{"compound": "wurtzite AsGa", "space_group": "P6_3mc", "system": "+3.6% uniaxial strain along [0001]", "method": "WC", "remark": "doubtful: the gap is so narrow that the bands may be crossed or inverted", "theoretical bandgap [eV]": 0.02, "experiment": "unstrained AsGa (cubic, F-43m): band gap = 1.42 eV (direct)"}
{"compound": "Ge2SSe", "space_group": "R-3m", "method": "PET-MAD-S 1.6 (machine-learned potential)", "frequency of the lowest Γ-point optical mode (negative values denote imaginary frequencies) [cm⁻¹]": -134.2}
{"compound": "La2ScLuO6", "space_group": "Pm", "method": "PBE", "conduction-band effective mass [m₀]": 0.64}
{"compound": "CS2Ti2", "space_group": "I4/mmm", "system": "+0.5% biaxial strain in the (001) plane", "method": "PBE+D3(BJ)", "remark": "doubtful", "c [Å]": 10.06}